compound, case, theory, remark, switching barrier [meV per formula unit], "energy of the reversed state relative to the start, with the dopants left in place [meV per formula unit]", spontaneous polarization (half the charge switched along c) [μC/cm²]
polar Pca2₁ phase of Hf0.5Zr0.5O2 with 3.12 cat.% Zn and compensating vacancies on 1.56% of O sites, "ε = +2% (biaxial), (001) film, Zr16Hf15ZnO63 SQS supercell, uniform P reversal, spacer and polar layers trading places", DFT-PBEsol, not checked against measurements, 15.9, 10.9, 43.0
"orthorhombic HfO2 (Pca21, No. 29) with 12.5% of its cations replaced by La, one (001) cation plane being filled before the adjacent one is started, and 3.12% of its O sites left vacant to balance the charge", "σ = 0, Hf28La4O62 cell, uniform +P → tetragonal → −P switching", r2SCAN+rVV10, "not checked against measurements; the polar phase is strongly distorted; the tetragonal structure is no minimum here, so the path may pass by others", 116.2, 98.3, 39.9